DFT results

crystal	symmetry	case	functional	density of states within about 0.4 eV of the Fermi level [states/eV per atom]
Ti7HfN4	Imm2	-	hybrid DFT (HSE06)	0.349
Al6NiCo	P-6m2	Pt(Ni) defect, 1 in 4	revTPSS	0.338